- NiW2O7 in Cc: r2SCAN+U+rVV10 mean atomic volume 11 Å³/atom
- SnSb₂Se₃S in Pm: r2SCAN+rVV10 mean atomic volume 27 Å³/atom
- HoCdMnScO6 in P21/c: r2SCAN+U mean atomic volume 11 Å³/atom
- Hf₂GeN₄ in Imma: r²SCAN mean atomic volume 12 Å³/atom
- NbSe₄ (niobium selenide) in P4/mcc: r²SCAN mean atomic volume 23 Å³/atom
- MoPNSe₃ in Pmma: r2SCAN+rVV10 mean atomic volume 23 Å³/atom
- LiMn₂FeO₄ (lithium manganese iron oxide) in I4̄2m: r2SCAN+U mean atomic volume 12 Å³/atom
- Ba₅CAs₂ in P1: r²SCAN mean atomic volume 40 Å³/atom